{"formula": "a-InGaZnO₄ (cooling rate 270 K/ps)", "case": "O atom (neighbours Ga at 1.84 Å (which has 4 O), Ga at 1.86 Å (4 O), In at 2.18 Å (5 O)), defect-free, quenched sample 4, 1 eV broadening, energy scale calibrated to ZnO's measured peak", "xc": "r²SCAN with a full core hole", "remark": "such values missed their lab check; a learned potential made the glass", "oxygen K-edge XAS onset (0.25 Mb cross-section threshold) [eV]": 532.50, "O K-edge XAS intensity-weighted average energy (IWAE, 528–548 eV) [eV]": 538.50, "E_peak (O K-edge XAS, peak 1 of 2) [eV]": 533.9, "energy of the 2nd of 2 maxima in the oxygen K-edge X-ray absorption spectrum [eV]": 536.2}
{"formula": "am-SiO₂ with a surface concentration of 4.1 Si-CH₃ moieties per nm²", "case": "surface Si atom (bonded to 3 O and C; 1.6 Å below the surface's top heavy atom; one of 4 alike)", "xc": "r²SCAN+rVV10", "remark": "one small patch, and a learned potential made the glass", "Si-O bond length (min) [Å]": 1.61, "longest Si–O bond [Å]": 1.66, "bond length d(Si-C) [Å]": 1.84}